DFT results

TASK on r2SCAN geometries gives heavily nitrogen-doped 3C-SiC (F-43m, doping concentration 1.5×10²¹ cm⁻³, 3.12% Si-site substitution) (without spin-orbit coupling, r2SCAN cell size and shape kept as before doping, periodically spaced neutral dopants, local point group 3m) (remark: not checked against measurements; the valence band edge is ill-defined) a calculated mean energy of the majority-spin N p level in the gap (above the valence band edge) of 1.09 eV, a calculated bottom of the majority-spin N p level in the gap (above the valence band edge) of 0.88 eV, a calculated top of the majority-spin N p level in the gap (above the valence band edge) of 1.23 eV, a degree of filling of the majority-spin nitrogen p level in the forbidden gap of 100 % and a share on N of the majority-spin N p level in the gap of 34 %.